Compound & Symmetry & System & Theory & Remark & Result \\
\hline
CuBiSeTe & - & neutral Se-on-Te antisite defect (Se$_{Te}$) in a sheet, supercell size: 32 atoms, reference: pure elements & DFT (LDA) & doubtful: it includes the strain energy of another functional's geometry & defect formation energy -0.3 eV \\
ordered Hf$_{0.5}$Ti$_{1.5}$C & P6$_{3}$/mmc & - & DFT-HSE06 & - & density of states within about 0.4 eV of the Fermi energy 0.410 states/eV per atom \\
VRh2 & Fmmm & - & DFT-HSE06 & - & density of states within about 0.4 eV of the Fermi energy 0.835 states/eV per atom \\
Sn4GeTe5 & I4 & (110) surface, 13.9 Å film & HSEsol & doubtful: the k-mesh, or the interpolation on it, may be too coarse & electron affinity 3.5 eV \\
Hf$_{3}$Te$_{2}$ & I4/mmm & Rh at the Hf position (Rh$_{Hf}$) (10-fold site), on 1 of 15 sublattice sites & optB88-vdW & - & density of states within about 0.4 eV of the Fermi energy 0.619 states/eV per atom \\
InSiTe$_{3}$ & - & free-standing 2D crystal & SCAN+rVV10 & - & ionization potential 5.5 eV \\
RuCo$_{2}$Ni & P3m1 & neutral Ru-on-Co antisite defect (Ru$_{Co}$) (next to 9 Co and 3 Ru), supercell size: 36 atoms, reference: pure elements & DFT-r2SCAN & - & defect formation energy 0.2 eV \\
TaNi$_{6}$In & P4/mmm & neutral Ni vacancy (V$_{Ni}$) (next to 4 In and 8 Ni), supercell size: 32 atoms, reference: pure elements & DFT-HSE06 & doubtful: it includes the strain energy of another functional's geometry & defect formation energy 0.9 eV \\
RhAu$_{4}$ & - & (101)-cut slab, slab thickness ca. 10 Å, Miller indices {531} in the underlying cubic lattice, Ag substitution at the outermost Au positions & DFT-HSE06 & - & computed band-gap energy 0.0 eV \\
ordered Hf$_{0.5}$Zr$_{1.5}$N & Amm2 & C at the N position (C$_{N}$) (next to 1 Hf and 5 Zr), on 1 of 8 sublattice sites & DFT-r2SCAN & - & density of states within about 0.4 eV of the Fermi energy 0.456 states/eV per atom \\
Pd$_{3}$NiSe$_{8}$ & C2/m & free-standing 2D crystal, 1-layer-thick film & HSE06+BSE & - & E$_{b}$ (lowest direct exciton) 0.318 eV; spectral position of the lowest-energy bright exciton 1.028 eV \\
UAuSb$_{2}$ & P4/nmm & In at the Sb position (In$_{Sb}$) (8-fold site), on 1 of 16 sublattice sites & DFT-PBEsol & - & length of lattice vector a 4.354 angstrom; unit cell dimension c 9.606 angstrom; average distance from the dopant site to its 8 nearest neighbors 2.981 angstrom; lattice volume change on a per-atom basis -0.069 % \\